Sn2MgSe4 (space group C2/m, monoclinic), 119Sn Mössbauer spectrum
functional: r2SCAN+rVV10
isomeric shift of Sn referred to CaSnO3 or SnO2: 3.28 mm/s
Sn Mössbauer ΔEQ: 1.51 mm/s
electric field gradient Vzz at Sn: -18.2 ×10²¹ V/m²
(Vxx − Vyy)/Vzz at the Sn site: 0.03